IrO2 [P42/mnm], interstitial S, most stable site, S takes a site of O and pushes that atom out, S next to 1 O, host O displaced off the lattice sites, S taken from H2S with release of H2
functional: r2SCAN+rVV10 on rescaled r2SCAN geometries
remark: not checked against measurements
solution energy without ZPE correction: 4.32 eV
ΔE_sol (with r2SCAN ZPE correction): 4.28 eV

rhodium in place of an tungsten atom in amorphous W39Si23N38, arithmetic mean over sites
functional: RPBE on r2SCAN geometries
remark: not checked against measurements; a learned potential made the glass; only 1 site gave a value; sites were chosen for an easy hop of the host's atom
binding energy to a neighboring W vacancy (positive = attractive): 0.56 eV
Q − Q_self for the vacancy hop, with W as the self-diffusing atom (barrier difference less binding): -0.13 eV

C [Fd-3m], interstitial C at the 90° Shockley partial, Burgers vector 1/6⟨112⟩, line along ⟨110⟩, glide plane (111), core structure: glide set, with the double-period reconstruction, one defect per 10.1 Å of line
functional: HSE06 on r2SCAN geometries
remark: the same calculation in r2SCAN missed its lab check in Si
dislocation binding energy of the defect with charge 0, positive if attractive: 7.30 eV
dislocation binding energy of the defect with charge +1, positive if attractive: 7.54 eV
dislocation binding energy of the defect with charge -1, positive if attractive: 8.21 eV

the reaction HCOOH* → CHOH* + O* on Mo(110) precovered with 2.3 acac per nm², 1.75 nm² cell, acac: acetylacetonate
functional: rev-vdW-DF2
remark: not checked against measurements; the layer has a lower arrangement that the search missed
energy change of the surface reaction, each species adsorbed on its own: -1.51 eV

the reaction CH3C(CH3)NCHCHN* → CH3C(CH2)NCHCHN* + H* on Al-terminated NiAl(100)
functional: r2SCAN+rVV10//rev-vdW-DF2
remark: not checked against measurements
energy change of the surface reaction, each species adsorbed on its own: -0.48 eV

Ca and Ti co-doped wurtzite AlN (16.7% and 16.7% of cation sites, respectively), (0001) epitaxial film, +3% biaxial strain, alloy modeled by one Al32Ca8Ti8N48 SQS, polarization reversal of 48 formula units along the lowest path found without constraints
functional: DFT (LDA)
remark: not checked against measurements
switching barrier E_b: 35.9 meV per formula unit

Mg on Ga's site with added H near the interface of Si3N4 on the polar faces of GaN, 3.2 Å deep in GaN, interface 1, Ga-face (0001) GaN/Si3N4
functional: DFT-HSE06
remark: one site in one model; its depth differs with its charge; not checked against measurements
E_bind(H) referenced to H interstitial 4.9 Å deep in GaN, E_F at valence-band maximum of GaN, positive for binding: 1.57 eV
H trapping energy relative to the H interstitial 4.9 Å into GaN (positive = bound), E_F at the gap center of GaN: 1.57 eV
E_b (positive = bound) vs. H_i at 4.9 Å depth in GaN, E_F = E_CBM of GaN: 1.57 eV

WS2 (6L, AbA-BcB-AbA-BcB-CaC-BcB), anion positions in capital letters, lowest atomic plane first
functional: DFT (LDA)
remark: not checked against measurements
valence band edge referenced to the upper vacuum level: -5.253 eV
E_C − E_vac,top: -4.343 eV